DFT results

1. Cd2SnSiAs4 (I-4): r2SCAN+rVV10 density 5.41 g/cc, energy relative to the most stable decomposition products 2 meV per atom, crystal binding energy relative to isolated atoms 3.08 eV atom⁻¹
2. ScPd (Pm-3m), (111) surface: r2SCAN+rVV10 surface formation energy 1.69 J m⁻²
3. Nb2VC2 (0001) surface (R-3m): r2SCAN surface formation energy 2.43 J m⁻²
4. rhombohedral Bi2Se3 (R-3m), neutral Se vacancy, Se-rich: r2SCAN E_f 1.84 eV
5. YRhSi (Pnma): r2SCAN computed electronic band gap 0.00 eV
6. Hf3Ge2 (P4/mbm), (211) surface: the study of adsorption in HSE06 (starting from r2SCAN's structures) ΔE_ads(CO) at the HSE06 level -2.476 eV
7. Sr2ScRuO6 (C2/m): r2SCAN+rVV10 splitting between the lowest and next conduction bands at the conduction band minimum 0.72 eV, smallest separation ΔE_min to the next band for near-edge hole states 0.27 eV, hole effective mass in the lightest direction 1.76 mₑ, highest hole effective mass in any crystal direction 3.66 mₑ, energy separation between the VBM and the opposite-spin valence band edge 0.00 eV, energy separation between the highest and second-highest valence bands at the VBM k-point 0.84 eV
8. Sc5ZrN6 (C2/m): r2SCAN E_f -2.18 eV atom⁻¹
9. stannite-type copper magnesium tin sulfide: an optimally tuned hybrid (PBE-based, with a spin-orbit correction) computed difference between the minimum direct gap and the fundamental gap with the optimally tuned hybrid functional 0.00 eV
10. ThMn2Si2 (I4/mmm), double counting: fixed, kelvin: 600: r2SCAN+DMFT at 600 K with a fixed double counting, paramagnetic DMFT bandgap Eg in the PM phase 0.0 eV, maximum persistent local magnetic moment along one axis in the paramagnetic state (DMFT) 2.24 μB, maximum instantaneous local moment along a single axis (DMFT) 2.80 μB
11. Ge2As2Se5 (P-3m1), Fe on As's site: the study of a defect (r2SCAN+rVV10, against HSE06's band edges) mid-gap defect formation energy in the most favourable chemical-potential limit -0.27 eV, defect formation energy at mid-gap on the lowest-energy site under the most favorable growth conditions -0.27 eV
12. scandium(III) telluride (R-3m): r2SCAN+rVV10 density 5.24 g/cc, crystal binding energy relative to isolated atoms 4.57 eV atom⁻¹ [observed: Sc2Te3 (hexagonal): density = 5.29 g/cm³ (298 K); Sc2Te3 (phase not stated): cohesive energy = 4.38 eV per atom (heats of formation)]
13. Ba7ZnAs16S32 (P1): HSEsol net spin moment 0.00 μB per atom
14. Hf6Ni8Be15 (Fm-3m): PBEsol modulus of rigidity (G) 102 GPa, modulus of elasticity in tension 252 GPa
15. LiTeBr4 (P-1): r2SCAN+rVV10 net spin moment 0.00 μB per atom
16. Ag2In2GeSe6 (Cc): r2SCAN density 5.57 g/cc, energy relative to the most stable decomposition products 10 meV per atom, crystal binding energy relative to isolated atoms 3.16 eV atom⁻¹
17. Ta3GaC (Cmcm), dilute Zr solute: r2SCAN zirconium heat of solution -0.80 eV, ΔH_sol(Zr) at saturation 0.67 eV, Zr impurity relaxation volume Ω_rel 4.1 Å^3
18. RbV3O8 (P2_1/m): r2SCAN E_f -2.53 eV atom⁻¹
19. Tl2(SeO3)3 (P2_1/c): r2SCAN r2SCAN electronic dielectric constant 3.83
20. K2(NO2)(NO3) (P-1): HSE06 computed minimum direct band gap 4.42 eV
21. HfPd5Si (112) surface (P4/mmm): r2SCAN work function φ 4.91 eV
22. Ca3La2Ag3TiF18 (P1): PBE0 volume 13.3 Å³ per atom
23. In4Se3S2 (201) surface (C2/m): r2SCAN+rVV10 surface formation energy 0.36 J m⁻²
24. ordered AgInSe1.5S0.5 (C2): r2SCAN net spin moment 0.00 μB per atom